crystal & symmetry & theory & result \\
\hline
NaHSO4·H2O & Cc, monoclinic & r2SCAN & distance to the next valence band 0.00 eV \\
Cs3Mg2GeBr9 & P-3m1, trigonal & r2SCAN+rVV10 & calculated band gap 2.85 eV \\